4H-SiC, C self-interstitial neighboring the N interstitial, 4H polytype, charge -1, C1 symmetry, local vibrational mode: the 2nd highest of 7, shared by the defect's N and C
functional: r2SCAN
isotope shift of the harmonic wavenumber (¹⁵N in place of ¹⁴N at the defect's N): -14.1 cm-1
isotope shift of the harmonic wavenumber (¹³C in place of ¹²C at the defect's C): -23.2 cm-1

ferroelectric orthorhombic HfO2, C-for-O substitution neighboring the H interstitial, charge -3, at a 4-fold site of O, C1 symmetry, local vibrational mode: the 2nd highest of 4
functional: r2SCAN
isotope shift of the harmonic wavenumber (D in place of the defect's H): -350.4 cm-1
harmonic H/D wavenumber ratio (D in place of the defect's H): 1.375

diamond cubic Si (space group Fd-3m), In on Si's site next to interstitial O, charge 0, Cs symmetry, local vibrational mode: the 2nd highest of 2, mostly of atoms other than the defect's O
functional: r2SCAN
isotope shift of the harmonic wavenumber (¹⁸O in place of ¹⁶O at the defect's O): -2.1 cm-1

bixbyite In2O3, N-for-O substitution neighboring a Zn-for-In substitution, charge +1, C1 symmetry, local vibrational mode: the only one, mainly a stretch of O-N
functional: r2SCAN
remark: its lab check passed, but had no case like this
isotope shift of the harmonic wavenumber (¹⁵N in place of ¹⁴N at the defect's N): -18.3 cm-1
isotope shift of the harmonic wavenumber (¹⁸O in place of ¹⁶O at an O 1.39 Å from the defect's N): -24.9 cm-1